antipolar Hf₀.₅Zr₀.₅O₂ (Pbca, No. 61) with 3.12% N occupancy of the anion positions and 1.56% of the O positions unoccupied to compensate, in-plane lattice fixed to the polar phase's (001) plane at -2% biaxial strain, most stable orientation of this phase, one Hf₁₆Zr₁₆O₆₁N₂ special quasirandom structure
functional: r²SCAN
remark: not checked against measurements
shortest edge length of the pseudo-cubic unit cell: 4.952 Å
second-longest pseudocubic lattice parameter: 5.157 Å
longest edge of the pseudocubic cell: 5.262 Å

antipolar orthorhombic (Pbca) ZrO2 with Ga on 6.25% of the cation sites and compensating vacancies on 1.56% of the O sites, clamped to the polar phase's (111) plane at +3% biaxial strain, in its own lowest orientation, one quasi-random Zr30Ga2O63 cell
functional: GGA-PBEsol
remark: not checked against measurements
shortest edge length of the pseudo-cubic unit cell: 5.088 Å
second-longest pseudocubic lattice parameter: 5.128 Å
longest edge of the pseudocubic cell: 5.282 Å

HfO₂:Sc (12.5 cat%) in the monoclinic P21/c phase with compensating V_O on 3.12% of sites, in-plane lattice fixed to the polar phase's (001) plane at 0% biaxial strain, most stable orientation of this phase, one Hf₂₈Sc₄O₆₂ special quasirandom structure
functional: GGA-PBEsol
remark: not checked against measurements
shortest edge length of the pseudo-cubic unit cell: 5.027 Å
second-longest pseudocubic lattice parameter: 5.202 Å
longest edge of the pseudocubic cell: 5.269 Å

antipolar orthorhombic (Pbca) ZrO2 with N on 3.12% of the anion sites and H on 3.12% of the anion sites, stress-free, Zr32O60N2H2 cell
functional: r²SCAN+rVV10
remark: not checked against measurements
shortest edge length of the pseudo-cubic unit cell: 5.036 Å
second-longest pseudocubic lattice parameter: 5.101 Å
longest edge of the pseudocubic cell: 5.256 Å

antipolar orthorhombic (Pbca) ZrO2 with Zn on 3.12% of the cation sites and compensating vacancies on 1.56% of the O sites, clamped to the polar phase's (001) plane at 0% biaxial strain, in its own lowest orientation, one quasi-random Zr31ZnO63 cell
functional: DFT-LDA
remark: not checked against measurements
shortest edge length of the pseudo-cubic unit cell: 4.992 Å
second-longest pseudocubic lattice parameter: 5.014 Å
longest edge of the pseudocubic cell: 5.206 Å

silver-doped tetragonal Hf₀.₅Zr₀.₅O₂ (space group P42/nmc) with Ag on 6.25% of its cation sites and compensating vacancies on 4.69% of its O sites, σ = 0, single SQS configuration, Hf₁₅Zr₁₅Ag₂O₆₁
functional: r²SCAN
remark: not checked against measurements; the tetragonal cell is distorted, and is tetragonal only on average
shortest edge length of the pseudo-cubic unit cell: 5.113 Å
second-longest pseudocubic lattice parameter: 5.115 Å
longest edge of the pseudocubic cell: 5.174 Å

HfO₂ in the monoclinic P21/c phase with cation-site fractions of 12.5% La and 6.25% Si and a compensating O-site vacancy fraction of 3.12%, σ = 0, single SQS configuration, Hf₂₆La₄Si₂O₆₂
functional: r²SCAN
remark: not checked against measurements; a more distorted form of the stress-free monoclinic phase is lower
shortest edge length of the pseudo-cubic unit cell: 5.190 Å
second-longest pseudocubic lattice parameter: 5.206 Å
longest edge of the pseudocubic cell: 5.384 Å

monoclinic (P21/c) Hf0.5Zr0.5O2 with Ta on 12.5% of the cation sites and N on 6.25% of the anion sites, stress-free, one quasi-random Hf14Zr14Ta4O60N4 cell
functional: r²SCAN+rVV10
remark: not checked against measurements
shortest edge length of the pseudo-cubic unit cell: 5.096 Å
second-longest pseudocubic lattice parameter: 5.176 Å
longest edge of the pseudocubic cell: 5.281 Å

Y/Nb-codoped HfO₂ in the antipolar Pbca phase, 6.25 cation% Y and 6.25 cation% Nb, in-plane lattice fixed to the polar phase's (001) plane at +2% biaxial strain, most stable orientation of this phase, one Hf₂₈Y₂Nb₂O₆₄ special quasirandom structure
functional: DFT-LDA
remark: not checked against measurements
shortest edge length of the pseudo-cubic unit cell: 4.881 Å
second-longest pseudocubic lattice parameter: 5.089 Å
longest edge of the pseudocubic cell: 5.293 Å

antipolar orthorhombic (Pbca) Hf0.25Zr0.75O2 with Al on 12.5% of the cation sites and compensating vacancies on 3.12% of the O sites, stress-free, one quasi-random Zr21Hf7Al4O62 cell
functional: DFT-LDA
remark: not checked against measurements
shortest edge length of the pseudo-cubic unit cell: 4.959 Å
second-longest pseudocubic lattice parameter: 4.999 Å
longest edge of the pseudocubic cell: 5.121 Å

antipolar orthorhombic (Pbca) Hf0.5Zr0.5O2 with Ge on 6.25% of the cation sites and Ti on 6.25% of the cation sites, stress-free, one quasi-random Hf14Zr14Ge2Ti2O64 cell
functional: DFT-LDA
remark: not checked against measurements
shortest edge length of the pseudo-cubic unit cell: 4.930 Å
second-longest pseudocubic lattice parameter: 4.990 Å
longest edge of the pseudocubic cell: 5.155 Å

vacancy-compensated Mg-doped Pca2₁ HfO₂, Mg on 6.25% of cation sites and vacancies on 3.12% of O sites, in-plane lattice fixed to the polar phase's (001) plane at -2% biaxial strain, most stable orientation of this phase, one Hf₃₀Mg₂O₆₂ special quasirandom structure
functional: DFT-LDA
remark: not checked against measurements
shortest edge length of the pseudo-cubic unit cell: 4.882 Å
second-longest pseudocubic lattice parameter: 5.052 Å
longest edge of the pseudocubic cell: 5.188 Å

antipolar orthorhombic (Pbca) HfO2 with Ba on 6.25% of the cation sites and Mo on 6.25% of the cation sites, stress-free, one quasi-random Hf28Ba2Mo2O64 cell
functional: r²SCAN
remark: not checked against measurements
shortest edge length of the pseudo-cubic unit cell: 5.064 Å
second-longest pseudocubic lattice parameter: 5.118 Å
longest edge of the pseudocubic cell: 5.255 Å

tetragonal (P42/nmc) ZrO₂ co-doped with 6.25 at.% Zn and 6.25 at.% Mo (cation basis), σ = 0, single SQS configuration, Zr₂₈Zn₂Mo₂O₆₄
functional: DFT-LDA
remark: not checked against measurements; the tetragonal cell is distorted, and is tetragonal only on average
shortest edge length of the pseudo-cubic unit cell: 5.030 Å
second-longest pseudocubic lattice parameter: 5.051 Å
longest edge of the pseudocubic cell: 5.132 Å

(La,Nb)-codoped HfO₂ in the non-polar Pbcn phase, with La on 6.25% and Nb on 6.25% of cation sites, in-plane lattice fixed to the polar phase's (001) plane at -2% biaxial strain, most stable orientation of this phase, one Hf₂₈La₂Nb₂O₆₄ special quasirandom structure
functional: GGA-PBEsol
remark: not checked against measurements
shortest edge length of the pseudo-cubic unit cell: 4.955 Å
second-longest pseudocubic lattice parameter: 5.147 Å
longest edge of the pseudocubic cell: 5.646 Å

thulium-doped tetragonal HfO₂ (space group P42/nmc) with Tm on 6.25% of its cation sites and compensating vacancies on 1.56% of its O sites, σ = 0, single SQS configuration, Hf₃₀Tm₂O₆₃
functional: GGA-PBEsol
remark: not checked against measurements
shortest edge length of the pseudo-cubic unit cell: 5.059 Å
second-longest pseudocubic lattice parameter: 5.067 Å
longest edge of the pseudocubic cell: 5.142 Å

antipolar orthorhombic Pbca ZrO₂ with an indium cation fraction of 6.25% and a compensating oxygen-vacancy concentration of 1.56% of O sites, in-plane lattice fixed to the polar phase's (111) plane at -2% biaxial strain, most stable orientation of this phase, one Zr₃₀In₂O₆₃ special quasirandom structure
functional: DFT-LDA
remark: not checked against measurements
shortest edge length of the pseudo-cubic unit cell: 4.967 Å
second-longest pseudocubic lattice parameter: 5.018 Å
longest edge of the pseudocubic cell: 5.170 Å

tetragonal (P42/nmc) ZrO₂ co-doped with 3.12 at.% La and 3.12 at.% V (cation basis), σ = 0, single SQS configuration, Zr₃₀LaVO₆₄
functional: r²SCAN+rVV10
remark: not checked against measurements
shortest edge length of the pseudo-cubic unit cell: 5.098 Å
second-longest pseudocubic lattice parameter: 5.105 Å
longest edge of the pseudocubic cell: 5.217 Å

antipolar orthorhombic (Pbca) HfO2 with S on 3.12% of the anion sites, unstrained Hf₃₂O₆₂S₂ supercell
functional: DFT-LDA
remark: not checked against measurements
shortest edge length of the pseudo-cubic unit cell: 4.974 Å
second-longest pseudocubic lattice parameter: 5.024 Å
longest edge of the pseudocubic cell: 5.217 Å

noncentrosymmetric orthorhombic Pca2₁ polymorph of Hf₀.₅Zr₀.₅O₂, in-plane lattice fixed to the polar phase's (101) plane at -2% biaxial strain, most stable orientation of this phase, one Hf₁₆Zr₁₆O₆₄ special quasirandom structure
functional: GGA-PBEsol
remark: not checked against measurements
shortest edge length of the pseudo-cubic unit cell: 4.934 Å
second-longest pseudocubic lattice parameter: 5.049 Å
longest edge of the pseudocubic cell: 5.242 Å

Hf₀.₅Zr₀.₅O₂:Mg,Ta (3.12 and 6.25 cat%, respectively) in the monoclinic P21/c phase, σ = 0, single SQS configuration, Zr₁₅Hf₁₄Ta₂MgO₆₄
functional: HSE
remark: not checked against measurements
shortest edge length of the pseudo-cubic unit cell: 5.123 Å
second-longest pseudocubic lattice parameter: 5.171 Å
longest edge of the pseudocubic cell: 5.305 Å

vacancy-compensated Gd-doped Pca2₁ HfO₂, Gd on 6.25% of cation sites and vacancies on 1.56% of O sites, in-plane lattice fixed to the polar phase's (001) plane at +3% biaxial strain, most stable orientation of this phase, one Hf₃₀Gd₂O₆₃ special quasirandom structure
functional: r²SCAN+rVV10
remark: not checked against measurements
shortest edge length of the pseudo-cubic unit cell: 4.952 Å
second-longest pseudocubic lattice parameter: 5.187 Å
longest edge of the pseudocubic cell: 5.408 Å

HfO₂ + 6.25 at.% Ti (cation basis), orthorhombic Pbca, antipolar, in-plane lattice fixed to the polar phase's (001) plane at 0% biaxial strain, most stable orientation of this phase, one Hf₃₀Ti₂O₆₄ special quasirandom structure
functional: r²SCAN
remark: not checked against measurements
shortest edge length of the pseudo-cubic unit cell: 4.988 Å
second-longest pseudocubic lattice parameter: 5.011 Å
longest edge of the pseudocubic cell: 5.242 Å

Ca/Nb-codoped ZrO₂ in the antipolar Pbca phase, 6.25 cation% Ca and 12.5 cation% Nb, σ = 0, single SQS configuration, Zr₂₆Nb₄Ca₂O₆₄
functional: r²SCAN+rVV10
remark: not checked against measurements
shortest edge length of the pseudo-cubic unit cell: 5.025 Å
second-longest pseudocubic lattice parameter: 5.085 Å
longest edge of the pseudocubic cell: 5.256 Å

Sc/W-codoped Hf₀.₅Zr₀.₅O₂ in the antipolar Pbca phase, 12.5 cation% Sc and 6.25 cation% W, σ = 0, single SQS configuration, Hf₁₃Zr₁₃Sc₄W₂O₆₄
functional: r²SCAN
remark: not checked against measurements
shortest edge length of the pseudo-cubic unit cell: 5.010 Å
second-longest pseudocubic lattice parameter: 5.066 Å
longest edge of the pseudocubic cell: 5.232 Å

tetragonal (P42/nmc) Hf₀.₅Zr₀.₅O₂ co-doped with 6.25 at.% Al and 6.25 at.% P (cation basis), σ = 0, single SQS configuration, Hf₁₄Zr₁₄Al₂P₂O₆₄
functional: r²SCAN
remark: not checked against measurements; the tetragonal cell is distorted, and is tetragonal only on average
shortest edge length of the pseudo-cubic unit cell: 5.043 Å
second-longest pseudocubic lattice parameter: 5.073 Å
longest edge of the pseudocubic cell: 5.216 Å

La/W-codoped ZrO₂ in the antipolar Pbca phase, 6.25 cation% La and 3.12 cation% W, σ = 0, single SQS configuration, Zr₂₉La₂WO₆₄
functional: DFT-LDA
remark: not checked against measurements
shortest edge length of the pseudo-cubic unit cell: 5.025 Å
second-longest pseudocubic lattice parameter: 5.064 Å
longest edge of the pseudocubic cell: 5.230 Å

antipolar HfO₂ (Pbca, No. 61) with 3.12% N occupancy of the anion positions and 1.56% of the O positions unoccupied to compensate, pseudomorphic to the polar phase's (111) plane biaxially strained by +2%, adopting its own minimum-energy orientation, Hf₃₂O₆₁N₂ cell
functional: r²SCAN+rVV10
remark: not checked against measurements
shortest edge length of the pseudo-cubic unit cell: 5.045 Å
second-longest pseudocubic lattice parameter: 5.112 Å
longest edge of the pseudocubic cell: 5.258 Å

(Y, Cl)-codoped Pbcn ZrO₂ with 6.25% of the cations replaced by Y and 3.12% of the anions by Cl, σ = 0, single SQS configuration, Zr₃₀Y₂O₆₂Cl₂
functional: r²SCAN
remark: not checked against measurements
shortest edge length of the pseudo-cubic unit cell: 5.047 Å
second-longest pseudocubic lattice parameter: 5.274 Å
longest edge of the pseudocubic cell: 5.746 Å

Mg/W-codoped HfO₂ in the antipolar Pbca phase, 3.12 cation% Mg and 3.12 cation% W, σ = 0, single SQS configuration, Hf₃₀MgWO₆₄
functional: GGA-PBEsol
remark: not checked against measurements
shortest edge length of the pseudo-cubic unit cell: 4.984 Å
second-longest pseudocubic lattice parameter: 5.042 Å
longest edge of the pseudocubic cell: 5.208 Å

Mg:Hf₀.₅Zr₀.₅O₂, monoclinic P21/c, with Mg on 3.12% of cation sites, compensating V_O on 1.56% and uncompensated V_O on 1.56% of O sites, σ = 0, single SQS configuration, Zr₁₆Hf₁₅MgO₆₂
functional: GGA-PBEsol
remark: not checked against measurements
shortest edge length of the pseudo-cubic unit cell: 5.114 Å
second-longest pseudocubic lattice parameter: 5.182 Å
longest edge of the pseudocubic cell: 5.278 Å

monoclinic (P21/c) ZrO2 with Al on 12.5% of the cation sites and compensating vacancies on 3.12% of the O sites, clamped to the polar phase's (001) plane at +2% biaxial strain, in its own lowest orientation, one quasi-random Zr28Al4O62 cell
functional: r²SCAN+rVV10
remark: not checked against measurements
shortest edge length of the pseudo-cubic unit cell: 5.081 Å
second-longest pseudocubic lattice parameter: 5.115 Å
longest edge of the pseudocubic cell: 5.382 Å